Calculated properties

Q: What does PBEsol give for Na8InHg3Pb4 in P-6m2?
A: The theoretical E_g is 0.00 eV.

Task: estimate the WC result for 4H-ZnS in P63mc (-1.5% biaxial strain in the (0001) plane).
Answer: theoretical E_g 1.90 eV
In experiments on unstrained ZnS (4H, P63mc), the band gap is 3.85 eV.